Calculated properties

ordered Hf0.5Zr0.5O2 (P21), Ca on the Hf site, ordered alloy / HSE06 hybrid DFT / distance from the Ca atom to its nearest neighbour, O (charge 0): 2.12 Å / displacement of the Ca atom from the lattice site (charge 0): 0.24 Å / distance from the Ca atom to its nearest neighbour, O (charge -2): 2.19 Å / displacement of the Ca atom from the lattice site (charge -2): 0.06 Å
GeO2 (amorphous), reaction Ge-O + CH3OH → Ge-OCH3 + H-O of one molecule with one Ge-O bond, final state, r(Ge–O) = 1.77 Å before reaction, one bond chosen for a low product energy, attacked GeO_4, leaving OGe_2, angle to the bond 111° / r2SCAN+rVV10 (remark: a learned potential made the glass; other bonds change too; the attacked bond doesn't fully break) / distance from the attacked Ge to the leaving O: 1.81 Å / distance from the attacked Ge to the molecule's O: 1.77 Å / distance from the molecule's O to the transferred H: 2.64 Å / distance from the leaving O to the transferred H: 0.98 Å
wurtzite AlN (P63mc), Ti–Hf defect pair (Ti_Al–Hf_Al), lowest-energy structure taken separately for each charge / HSE06 hybrid DFT (remark: not checked against measurements) / change in formation energy at a hydrostatic volume change of -1.5% (charge 0): 281 meV / change in formation energy at a hydrostatic volume change of +1.5% (charge 0): -274 meV / change in formation energy at -2% biaxial strain in the (001) plane (charge 0): 634 meV / change in formation energy at +2% biaxial strain in the (001) plane (charge 0): -704 meV / change in formation energy at -1% strain under uniaxial stress along [100] in the most favourable orientation (charge 0): 70 meV / change in formation energy at +1% strain under uniaxial stress along [100] in the most favourable orientation (charge 0): -153 meV
bare Nb(110) substrate, ordered monolayer of the thiol C18H38S (R-SH → RS* + ½ H2, R = octadecyl), 4.34 × 10¹⁴ molecules/cm², 1 per cell / rev-vdW-DF2 (remark: this kind of calculation missed its lab check) / monolayer thickness (from the uncoated surface's top atom to the molecules', not counting H): 20.5 Å
reaction CuH* → Cu* + H* on Al/Cu-terminated η2-CuAl(001) (axes b < c < a) / rev-vdW-DF2 / Cu-H distance in the transition state (breaking bond): 2.65 Å / magnitude of the transition state's imaginary frequency (rigid slab): 384 cm-1 / net Bader charge on the adsorbate in the transition state: -1.04 e / zero-point correction to the forward barrier: -0.06 eV
thermal atomic layer deposition of Cu on Cu(111) using [CuCl]3 and H2O, doses: 10 Pa for 2 s then 100 Pa for 10 s, with 5 s purges / a mean-field microkinetic model on optB88-vdW//rev-vdW-DF2 (worse than guessing on published processes) (remark: this model missed its lab check; growth may be false or begin too cold, as the functionals may put it too far downhill; saturation is unsure, as dense layers rebuild the surface; no growth of Cu, with solid Cu2O favoured; not yet steady) / net Cu growth per cycle (300 °C): 0.038 atoms/nm²
bixbyite In2O3, Mo–Ga defect pair (Mo_In–Ga_In), charge +2, spin 1/2, on the In site with 6 O at a mean 2.19 Å and the In site with 6 O at a mean 2.19 Å, about C1 symmetry, nucleus: In with 6 O at 2.12 to 2.29 Å, 3.38 Å from the atom with the most spin / DD-PBE0 on HSE06 geometries (remark: the isotropic part lacks core polarization) / isotropic ¹¹⁵In hyperfine coupling a: 190 MHz / axial ¹¹⁵In hyperfine coupling b (A∥ = a + 2b): 4.75 MHz
IrO2(101) surface (P42/mnm), rutile phase, relaxed 1×1 slab, thickness 15.5 Å, interlayer spacing at the cut 0.99 Å, O termination on both faces / r2SCAN meta-GGA / work function: 5.34 eV